First-principles data

formula  space group  case  theory  remark  result
Ag2InO5Ta  #99  external pressure of 10 GPa  revPBE  -  density of states N(E) averaged over approximately EF ± 0.2 eV 0.043 states/eV per atom
RhRu2  #15  uniaxial [001] strain of +1.2%  DFT (LDA)  -  density of states N(E) averaged over approximately EF ± 0.2 eV 0.838 states/eV per atom; strain energy per atom 2.273 meV per atom; axial stress under uniaxial loading (tensile positive) 5.072 GPa
CrN3NbTi  #156  in the TiNbMoN3 lattice  revTPSS  -  density of states N(E) averaged over approximately EF ± 0.2 eV 0.348 states/eV per atom; spin polarisation of the electronic states near the Fermi level -13.35 %; maximum spin magnetic moment on a single atom 2.570 μ_B
FePd3Cu3Al  P-4m2  -  DFT-PBEsol  -  density of states N(E) averaged over approximately EF ± 0.2 eV 0.600 states/eV per atom; spin polarisation of the electronic states near the Fermi level -60.37 %; maximum spin magnetic moment on a single atom 3.024 μ_B
AgAl2Cu  #25  -  PW91  -  density of states N(E) averaged over approximately EF ± 0.2 eV 0.244 states/eV per atom; mean Fermi speed 8.482 10⁵ m/s
AgTi2  #139  in the Zr2Ag lattice  DFT-PBEsol  doubtful  density of states N(E) averaged over approximately EF ± 0.2 eV 0.677 states/eV per atom
MnVO4  Cmmm  -  DFT (LDA)  -  density of states N(E) averaged over approximately EF ± 0.2 eV 0.526 states/eV per atom; spin polarisation of the electronic states near the Fermi level -36.76 %; maximum spin magnetic moment on a single atom 2.287 μ_B
GeNb3C3Sn  P3m1  -  optB86b-vdW  -  density of states N(E) averaged over approximately EF ± 0.2 eV 0.482 states/eV per atom
SnSi7  P3m1  +3.6% uniaxial strain along [0001], other dimensions held  GFN1-xTB (tight binding)  -  density of states N(E) averaged over approximately EF ± 0.2 eV 0.154 states/eV per atom; strain energy per atom 14.14 meV per atom; axial stress under uniaxial loading (tensile positive) 5.044 GPa
PtRu3  #221  in the Fe3Pt lattice  DFT-PBEsol  -  density of states N(E) averaged over approximately EF ± 0.2 eV 0.834 states/eV per atom; mean Fermi speed 7.116 10⁵ m/s; modulus of rigidity (Hill average) 290.6 GPa; Hill-averaged Young's modulus 739.2 GPa; C11 813.7 GPa; C12 402.5 GPa
AlIn2O6Sc  #123  -  DFT-PBEsol  -  density of states N(E) averaged over approximately EF ± 0.2 eV 0.373 states/eV per atom
BrHg2P  #160  (0001) plane strained biaxially by +3%, remaining dimensions unchanged  PBE+D3(BJ)  -  density of states N(E) averaged over approximately EF ± 0.2 eV 0.114 states/eV per atom; strain energy per atom 14.86 meV per atom; half-trace of the in-plane stress tensor (compression negative) 2.483 GPa
ordered Si0.5Ge0.5  #194  -  DFT-PBEsol  -  density of states N(E) averaged over approximately EF ± 0.2 eV 0.366 states/eV per atom; modulus of rigidity (Hill average) 28.65 GPa; Hill-averaged Young's modulus 77.04 GPa; relative energy vs. the R3 polymorph 243.6 meV per atom
CWZr  #156  -1.5% isotropic strain within the (11-20) plane  DFT (r2SCAN)  -  density of states N(E) averaged over approximately EF ± 0.2 eV 0.351 states/eV per atom; mean Fermi speed 2.351 10⁵ m/s; strain energy per atom 9.767 meV per atom; half-trace of the in-plane stress tensor (compression negative) -7.175 GPa
MoReS2Se2  Cm  +2% biaxial strain in the (100) plane  PBE+D3(BJ)  -  density of states N(E) averaged over approximately EF ± 0.2 eV 0.477 states/eV per atom; strain energy per atom 7.672 meV per atom; half-trace of the in-plane stress tensor (compression negative) 3.353 GPa
NiPtSi2  #99  uniaxial [100] strain of +1%  DFT (LDA)  -  density of states N(E) averaged over approximately EF ± 0.2 eV 0.270 states/eV per atom; mean Fermi speed 5.560 10⁵ m/s
ordered Ta0.5Nb0.5  #221  -  DFT-PBE  -  density of states N(E) averaged over approximately EF ± 0.2 eV 1.503 states/eV per atom; mean Fermi speed 5.250 10⁵ m/s
Ge2SbGaTe5  P3m1  +3% biaxial strain in the (0001) plane, other dimensions held  DFT (LDA)  doubtful  density of states N(E) averaged over approximately EF ± 0.2 eV 0.237 states/eV per atom
RuNiAl2  P4/mmm  +3% biaxial strain in the (001) plane, other dimensions held  DFT-PBEsol  -  density of states N(E) averaged over approximately EF ± 0.2 eV 0.348 states/eV per atom; mean Fermi speed 5.305 10⁵ m/s; strain energy per atom 27.93 meV per atom; half-trace of the in-plane stress tensor (compression negative) 11.49 GPa
Be2NbScSi2  #164  external pressure of 4 GPa  DFT-PBE  -  density of states N(E) averaged over approximately EF ± 0.2 eV 0.180 states/eV per atom
ordered Ta0.4Nb0.6N  #12  external pressure of 2 GPa  DFT-PBEsol  -  density of states N(E) averaged over approximately EF ± 0.2 eV 0.396 states/eV per atom
NiAs-type MoN  P63/mmc  +0.5% uniaxial strain along [0001]  DFT (r2SCAN)  -  density of states N(E) averaged over approximately EF ± 0.2 eV 0.816 states/eV per atom; mean Fermi speed 3.562 10⁵ m/s
delta′-niobium nitride  -  optimized from the NiAs prototype  DFT-PBE  -  density of states N(E) averaged over approximately EF ± 0.2 eV 0.305 states/eV per atom; mean Fermi speed 4.610 10⁵ m/s; total energy with respect to the WC structure type 153.8 meV per atom
Ti2TaMo3  Cmmm  +1% biaxial strain in the (001) plane  vdW-DF-C09  -  density of states N(E) averaged over approximately EF ± 0.2 eV 1.036 states/eV per atom